First-principles data

| compound | case | functional | remark | d(O–Pt), shortest bond of the O atom [Å] | Bader charge of the O atom [e] |
|---|---|---|---|---|---|
| interstitial oxygen in a stack of amorphous ZrO$_{2}$ sandwiched between Pt(111) electrodes | depth in electrode 3.7 Å (from interface 1), sheet density 9.9×10¹³ cm⁻² | r2SCAN | one site in one model | 1.99 | -0.82 |
| interstitial oxygen in a stack of amorphous SiO$_{2}$ sandwiched between Pt(111) electrodes | depth in electrode 3.9 Å (from interface 1), sheet density 9.9×10¹³ cm⁻² | r2SCAN | one site in one model | 1.99 | -0.82 |